{"formula": "tetragonal PbBe2Ge2", "sg": "P4/nmm, tetragonal", "case": "ε_[100] = +3%, uniaxial", "xc": "PBEsol", "volume per atom [Å³/atom]": 17}
{"formula": "YLuSc8Ga2N12", "sg": "C2/m", "xc": "r²SCAN", "average distance from the Lu site to its 6 nearest neighbors [angstrom]": 2.263}